hybrid DFT (HSE06) run on ZnInGaO4 (zinc indium gallium oxide) [R3m], substitutional iridium on the indium site (Ir_In) finished: distance from the Ir atom to its nearest neighbour, O (charge +2) = 1.92 Å, displacement of the Ir atom from the lattice site (charge +2) = 0.02 Å, distance from the Ir atom to its nearest neighbour, O (charge +1) = 2.00 Å, displacement of the Ir atom from the lattice site (charge +1) = 0.02 Å, distance from the Ir atom to its nearest neighbour, O (charge 0) = 2.08 Å, displacement of the Ir atom from the lattice site (charge 0) = 0.00 Å